First-principles data

We ran PBEsol on HSE06 geometries on a defect pair of an O vacancy and a Nb-for-Hf substitution in baddeleyite-type HfO2 (charge 0, spin 1/2, on the O site with 4 Hf at a mean 2.20 Å, about C1 symmetry, nucleus: Hf with 7 O at 2.04 to 2.26 Å, 3.32 Å from the atom with the most spin) and found that its site spin magnetisation (Voronoi-cell integration) is 0.004 electrons.